Calculations on substitutional N at the O site in amorphous InGaZnO4 (Fermi level at the conduction band edge, reference states ½N2 and ½O2, oxygen site with original nearest neighbors Ga (2.02 Å) and In (2.11, 2.16, 2.29 Å)) with DD-PBE0 (remark: a learned potential made the glass; not checked against measurements, and a related check on crystals missed; one site in one model) yield an E_f (q = -1) of 3.59 eV. With rev-vdW-DF2, we obtain for CN-precovered Ru(0001) (2.0 CN per nm²) with adsorbed CCH2CHC (slab cell with a surface area of 1.02 nm²) (remark: this method missed its lab check on clean surfaces) a reaction energy of formation from gaseous CH4 and gaseous H2 of 3.22 eV and a ΔE_ads relative to the clean surface (positive = weaker adsorption) of 0.05 eV. Calculations on atomic Sc adsorbed on Al/Sc-terminated Al3Sc(111) precovered with 12.1 N per nm² (slab cell with a surface area of 1.16 nm²) with optB88-vdW//rev-vdW-DF2 (remark: the same calculation in rev-vdW-DF2 missed its lab check on clean surfaces; the surface itself rearranges; the layer rearranges into a higher form than its reference, and a lower one may exist; the layer has a lower arrangement that the search missed; may include a further rebuilding of the surface) yield a formation energy against Sc(s) of -2.03 eV and a ΔE_ads relative to the clean surface (positive = weaker adsorption) of -2.47 eV. Calculations on HCO on ethylbenzene-modified Mo(110) (1.7 ethylbenzene molecules nm⁻²) (1.75 nm² cell, PhEt: ethylbenzene) with optB88-vdW//rev-vdW-DF2 (remark: the same calculation in rev-vdW-DF2 missed its lab check on clean surfaces; the search may have missed a lower arrangement of the layer) yield a formation energy taking CH4(g), H2O(g) and H2(g) as reference states of 0.13 eV. With optB88-vdW//rev-vdW-DF2, we obtain for CH3CHCHC(ads) on Rh(211) (remark: the same calculation in rev-vdW-DF2 missed its lab check) a reaction energy of formation from gaseous CH4 and gaseous H2 of 2.64 eV. With RPBE//rev-vdW-DF2, we obtain for AlClI3 on the Al/Co-terminated (110) surface of CoAl (remark: the same calculation in rev-vdW-DF2 missed its lab check; some starts fell apart, so it may be short-lived) a formation energy relative to Al(s), HCl(g), HI(g) and H2(g) of -4.92 eV. With rev-vdW-DF2, we obtain for CCH2CH2CCCHCHC on Ir(111) with 5.8 preadsorbed O atoms per nm² (slab cell with a surface area of 1.03 nm²) (remark: this method missed its lab check on clean surfaces; the layer rearranges into a higher form than its reference, and a lower one may exist) a reaction energy of formation from gaseous CH4 and gaseous H2 of 8.35 eV and a ΔE_ads relative to the clean surface (positive = weaker adsorption) of 1.62 eV. Calculations on O adatom on Ni/Si-terminated NiSi(111) with optB88-vdW//rev-vdW-DF2 (remark: the same calculation in rev-vdW-DF2 missed its lab check) yield a reaction energy of formation from gaseous H2O and gaseous H2 of -1.39 eV. Calculations on (O2)_i in amorphous In–Ga–Zn–O (In:Ga:Zn = 4:1:1) (averaged over sites adjacent to voids, E_F at the CBM, relative to O2 gas) with HSE06 (remark: a learned potential made the glass; not checked against measurements, and a related check on crystals missed; without dispersion) yield an E_f (q = 0) of 1.10 eV, an E_f (q = -1) of 0.55 eV and an E_f (q = -2) of 0.21 eV. With HSE06, we obtain for a Si vacancy near the interface of SiO2 on 4H-SiC(11-20) (5.3 Å into the 4H-SiC from interface 2, at a site bonded to 4 C, Fermi level at the VBM of 4H-SiC, against Si) (remark: one site in one model; not checked against measurements) an E_f (q = -1) of 9.37 eV, an E_f (q = -2) of 11.76 eV, an E_f (q = -3) of 14.61 eV and an E_f (q = -4) of 17.92 eV. Calculations on CH2N adsorbed on Si-terminated Mo5Si3(110) with r²SCAN+rVV10//rev-vdW-DF2 (remark: the same calculation in rev-vdW-DF2 missed its lab check) yield a formation energy taking CH4(g), NH3(g) and H2(g) as reference states of 0.80 eV.